Computed values

a-InGaZnO (In:Ga:Zn = 1:3:2), interstitial H (charge 0; as H on metal; nearest metals Zn at 1.8 Å, Ga at 2.4 Å, Ga at 2.6 Å, Ga at 3.1 Å and Ga at 3.3 Å) by HSE06 on r2SCAN geometries (remark: not checked against measurements; a learned potential made the glass; this form is never the stable one in HSE06) => standard deviation of the whole ESR pattern from In, Ga and H hyperfine splittings 20.6 mT, standard deviation of the whole ESR pattern from In, Ga and H hyperfine splittings (without the nucleus that adds most) 2.2 mT, participation ratio of the spin (as a share of a cell of about 170 atoms) 0.024
amorphous InGaO_x (In/Ga = 1/1), H atom (of a hydroxyl; nearest O at 0.980 and 1.90 Å; its O has In at 2.23 Å (which has 5 O), In at 2.27 Å (6 O), In at 2.43 Å (6 O)) at an O vacancy holding two H (charge +2; as one H on metal and a hydroxyl; the missing O was bonded to 2 In and 1 Ga; nearest metals Ga at 1.9 Å, In at 2.3 Å, In at 2.3 Å, Ga at 3.6 Å and In at 3.7 Å) by r2SCAN (remark: such values missed their lab check, which had only other elements; a learned potential made the glass) => quadrupole coupling C_Q of ²H 0.250 MHz, field-gradient asymmetry η 0.06
polar orthorhombic (Pca21) HfO2 with Ca on 6.25% of the cation sites and compensating vacancies on 3.12% of the O sites, (001) film at -2% biaxial strain, one quasi-random Hf30Ca2O62 cell, single domain, axis 1 the long one and 3 along the polarization as counted from fluorite by r2SCAN (remark: not checked against measurements) => elastic constant C11 416 GPa, elastic constant C22 386 GPa, elastic constant C33 415 GPa, elastic constant C23 147 GPa, elastic constant C13 137 GPa, elastic constant C12 187 GPa
a rearranged form of bare monoclinic HfO2(001), after adsorbing 2.8 HBr per nm², 1.05 nm² cell by HSE06//r2SCAN+rVV10 => shift of the vacuum level from the unmodified surface (against the potential deep in the slab) 0.22 eV
gas-phase dissociation SiMe2(iBu)⁺ → SiMe(iBu)⁺ + CH3 by ωB97M-V//ωB97X-D3(BJ) (remark: not checked against measurements) => dissociation energy at 0 K 4.21 eV
a-InGaZnO (In:Ga:Zn = 1:1:2), O atom (bonded to 1 Ga and 2 Zn; 3.71 Å from the defect) at interstitial H (charge -1; as a hydroxyl; nearest metals Ga at 2.3 Å, Zn at 2.4 Å, Zn at 2.5 Å, Zn at 2.5 Å and In at 3.1 Å) by r2SCAN (remark: such values missed their lab check; a learned potential made the glass; it may ionize in a larger cell; metals trap two of the electrons, and in HSE06 such forms are almost never as stable as charge +1) => quadrupole coupling C_Q of ¹⁷O 5.05 MHz, field-gradient asymmetry η 0.47
Ga–As bond oxidation in GaCl₂(H₂O)-AsH₂ (GaAs cluster model) by aqueous H₂O₂, 3 further explicit waters, etchant at 1 mol/L, an alternative to the lowest path found, multistep oxidation by ωB97M-V/SMD//B3LYP-D4 (remark: this method missed its lab check; probably too high, as this functional overestimates saddles with a long O-O bond; the metal has fewer neighbors than in many solids, so may react far more easily than its film; the metal may hold too few waters; ωB97M-V's barriers on metals are below measured ones) => Gibbs energy barrier at 25 °C (largest rise from the reactants or any minimum reached first) 109.3 kJ/mol
α-quartz SiO₂, defect pair of Si-site Ga and the H interstitial, charge -1, spin 1/2, about C1 symmetry, nucleus: Ga with 3 O at 1.82 to 1.93 Å, part of the defect and with the most spin by PBEsol on HSE06 geometries (remark: this charge is never the stable one; the isotropic part lacks core polarization) => isotropic ⁶⁹Ga hyperfine coupling a 4169 MHz, axial ⁶⁹Ga hyperfine coupling b (A∥ = a + 2b) 81.5 MHz
Σ53 (720)[001] symmetric tilt grain boundary in fcc Al by r2SCAN (remark: this method missed its lab check) => grain boundary energy 0.686 J/m², excess volume per area 0.44 Å
CoSi [P2₁3], F bound to the Si vacancy, F next to 6 Co and 3 Si by r2SCAN+rVV10 on rescaled r2SCAN geometries (remark: not checked against measurements) => binding energy of interstitial F to the vacancy (positive if they attract, without zero-point energy) 3.51 eV, binding energy of interstitial F to the vacancy (positive if they attract, with zero-point energy from r2SCAN) 3.55 eV
the gas-phase dissociative ionization e⁻ + Co(MeCp)(CO)2 → Co(MeCp)(CO)⁺ + CO + 2 e⁻ by r2SCAN-D4//ωB97X-D3(BJ) (remark: not checked against measurements; the double hybrid and the other functionals disagree; a ground state's spin is unsure) => thermochemical threshold energy at 0 K 9.37 eV
low-density a-InGaZnO₄ (ρ = 5.53 g/cm³), O atom (bonded to 1 In, 1 Ga and 1 Zn; to 1 In, 1 Ga and 2 Zn without the defect; 3.09 Å from the defect) at an O vacancy (charge +2; the missing O was bonded to 2 In, 1 Ga and 1 Zn; nearest metals Ga at 2.2 Å, In at 2.3 Å, In at 2.6 Å, Zn at 3.7 Å and Zn at 3.7 Å) by r2SCAN (remark: such values missed their lab check; a learned potential made the glass; includes a lasting rearrangement of the glass) => quadrupole coupling C_Q of ¹⁷O 4.86 MHz, field-gradient asymmetry η 0.81
oxygen vacancy in amorphous indium–gallium oxide (In:Ga atomic ratio 1:5), 180-atom sample no. 8, Fermi level at the conduction band minimum, against ½O2 by r2SCAN (remark: a learned potential made the glass; not checked against measurements) => formation energy at the most stable site (charge +2) 2.39 eV, formation energy at the most stable site (charge 0) 2.89 eV
isolated Ca⁰–Tc⁰ atom pair, lowest electronic state found, relative to the separate atoms by scalar-relativistic Hartree-Fock (remark: not checked against measurements) => interaction energy (2 Å apart) 4.059 eV, interaction energy (2.2 Å apart) 2.903 eV
a-InGaZnO (In:Ga:Zn = 3:1:2), O atom (bonded to 1 In and 3 Zn; 3.49 Å from the defect) at interstitial H (charge -1; as a hydroxyl; nearest metals Zn at 2.3 Å, In at 2.4 Å, In at 2.7 Å, In at 2.8 Å and In at 3.0 Å) by LAK on r2SCAN geometries (remark: such values missed their lab check; a learned potential made the glass; metals trap two of the electrons, and in HSE06 such forms are almost never as stable as charge +1; includes a lasting rearrangement of the glass) => quadrupole coupling C_Q of ¹⁷O -2.16 MHz
bare Mo(110), F atom (in F3W; bonded to W, and to Mo of the surface; one of 2 alike) of the adsorbed product of the step WF4* → WF3* + F* (earlier: WF6 dissociates at its bond to F, then the fragment gives F to the face), coverage 0.89 per nm² by r2SCAN on r2SCAN+rVV10 geometries (remark: the product may have lower forms) => Bader charge of F (ground state) -0.70 e, Bader charge of F (with the core hole, counting its charge) -0.05 e, adsorbate's gain of Bader electrons with the core hole (which overstates the charge transfer) 0.71
SiH₃N(CH₃)₂ adsorbed on the N(CH₃)₂-precovered Si-terminated CoSi₂(111) surface (3.6 N(CH₃)₂/nm²), 1.12 nm² cell by r2SCAN+rVV10//rev-vdW-DF2 (remark: the same calculation in rev-vdW-DF2 missed its lab check on clean surfaces) => adsorption energy (negative if bound) -0.50 eV
amorphous InGaO_x (In/Ga = 1/2), O atom (neighbours Ga at 1.83 Å (which has 4 O), In at 2.09 Å (5 O), In at 2.23 Å (6 O); 2.51 Å from the defect) at an O vacancy holding two H (charge +1; as H2; the missing O was bonded to 4 Ga; nearest metals Ga at 1.9 Å, Ga at 2.2 Å, Ga at 2.3 Å, Ga at 2.3 Å and Ga at 3.3 Å) by LAK on r2SCAN geometries (remark: a learned potential made the glass; this form is never the stable one in HSE06) => net s spin on the atom (in its PAW sphere) 0.007 electrons, net p spin on the atom (in its PAW sphere) 0.047 electrons
free-standing ZrO₂ slab (parent phase: polar orthorhombic Pca21, orientation: (001), cation layers: 3), polar axis c, 1×2 cell, with 1 × (O²⁻ added on the positive face and O²⁻ taken off on the negative face) per 53 Å² cell by r2SCAN+rVV10 (remark: not checked against measurements; it may have no barrier to the lower form; only metastable) => change from the bulk in the spacing between cation layers 1 and 2 (counted from the polarization's positive face) 0.1 %, change from the bulk in the spacing between cation layers 2 and 3 (counted from the polarization's positive face) -1.1 %
Rh(cod)Cp adsorbed on Rh(111) precovered with 5.1 H per nm², 1.57 nm² cell, cod: 1,5-cyclooctadiene by rev-vdW-DF2 => shortest bond from adsorbate C to surface Rh 2.15 Å, longest Rh-C bond length within the adsorbate 2.39 Å, longest C-C bond length within the adsorbate 1.54 Å
an O vacancy near the interface of amorphous SiO2 on amorphous InGaZnO4 (model 2), 1.2 Å into the amorphous InGaZnO4 from interface 1, total charge 0, reaction: the O vacancy + H2 → 2 H on its cations by HISS (remark: one path at one site in one model; an end point may not be fully relaxed; the products have a lower arrangement; not checked against measurements) => energy of the final state relative to the neutral site alone and H2 in the gas 0.15 eV
SiH₃Br on the Si-terminated (110) surface of Mo₃Si by detailed balance with unit sticking on rev-vdW-DF2 (remark: this method missed its lab check on binding energies; some starts fell apart, so it may be short-lived) => log10 of the desorption rate constant in s⁻¹ (200 °C) -0.1, log10 of the desorption rate constant in s⁻¹ (300 °C) 2.8, log10 of the desorption rate constant in s⁻¹ (400 °C) 4.9
4H-SiC, defect pair of C-site B and the F interstitial, 4H polytype, charge +1, spin 1/2, on the quasi-cubic site of C, about Cs symmetry, nucleus: Si with 1 F at 1.68 Å and 3 C at 1.82 to 1.84 Å, 2.96 Å from the atom with the most spin by HSE06 (remark: the isotropic part lacks core polarization) => isotropic ²⁹Si hyperfine coupling a -5.80 MHz, axial ²⁹Si hyperfine coupling b (A∥ = a + 2b) -1.44 MHz
F_O in amorphous In-Zn oxide (In:Zn = 1:1), at an O site originally bonded to Zn at 1.97 Å, In at 2.17 Å, In at 2.17 Å, In at 2.22 Å by HSE06 (remark: a learned potential made the glass; not checked against measurements; one site in one model) => reaction energy of filling the O vacancy (negative if favourable) (from ½F2, charge 0 when empty and +1 when filled, Fermi level at the conduction band minimum) -4.99 eV, reaction energy of filling the O vacancy (negative if favourable) (from ½F2, charge +2 when empty and +1 when filled, Fermi level at the conduction band minimum) -4.38 eV